Calculated properties

We ran r2SCAN+rVV10 on the reaction O-H* + O-Sn(NMe2)3* → (O)2Sn(NMe2)2* + HNMe2 (later ligand exchange; following O-H* + Sn(NMe2)4 → O-Sn(NMe2)3* + HNMe2; the grafted Sn is bonded to one O of the surface) on OH-covered a-SiO<sub>2</sub> with 4.1 OH nm⁻² (1.45 nm² cell) (remark: one patch of a glass that a learned potential made) and found that its d(H–N) at the TS (bond formed) is 1.11 Å, its d(Sn–O) at the TS (bond formed) is 3.06 Å, its TS bond length of the O–H bond that is cleaved is 1.42 Å, its TS bond length of the Sn–N bond that is cleaved is 2.17 Å and its lower limit of the transition-state imaginary frequency is 58 cm⁻¹.
When the reaction Zr(NMe2)4 → C8H23N4Zr* + H* (by C-H scission, with the H going to the surface's N; Zr(NMe2)4 = tetrakis(dimethylamido)zirconium) on clean TiN(100) surface (1.16 nm² cell) is calculated with r2SCAN+rVV10, the d<sub>TS</sub>(H–N) of the bond formed in the reaction is 1.18 Å, the d<sub>TS</sub>(C–H) of the bond cleaved in the reaction is 1.47 Å and the TS imaginary frequency (lower bound) is 708 cm⁻¹.
We ran r2SCAN+rVV10 on the reaction N-H* + SiMe3(NMe2) → N-SiMe3* + HNMe2 (SiMe3(NMe2) = (dimethylamino)trimethylsilane) on amorphous Si3N4 with 4.3 NH2 and 4.3 NH per nm² (1.16 nm² cell) (remark: one patch of a glass that a learned potential made; the slab has a lower form) and found that its d<sub>TS</sub>(H–N) of the bond formed in the reaction is 1.10 Å, its d<sub>TS</sub>(Si–N) of the bond formed in the reaction is 2.41 Å, its d<sub>TS</sub>(N–H) of the bond cleaved in the reaction is 1.58 Å, its d<sub>TS</sub>(Si–N) of the bond cleaved in the reaction is 1.89 Å, its TS imaginary frequency (lower bound) is 195 cm⁻¹ and its ZPE correction to the transition-state energy, relative to the separated reactants is 0.03 eV.
When the reaction O-Hf(NEtMe)3* + H2O → O-Hf(NEtMe)2(OH)* + HNEtMe (co-reactant's ligand exchange; following O-H* + Hf(NEtMe)4 → O-Hf(NEtMe)3* + HNEtMe; the grafted Hf is bonded to two O of the surface) on hydroxylated monoclinic ZrO<sub>2</sub>(-111) with 4.5 bridging OH/nm² (1.33 nm² cell) is calculated with r2SCAN+rVV10, the d(H–N) at the TS (bond formed) is 1.43 Å, the d(Hf–O) at the TS (bond formed) is 2.46 Å, the TS bond length of the O–H bond that is cleaved is 1.13 Å, the TS bond length of the Hf–N bond that is cleaved is 2.23 Å and the lower limit of the transition-state imaginary frequency is 450 cm⁻¹.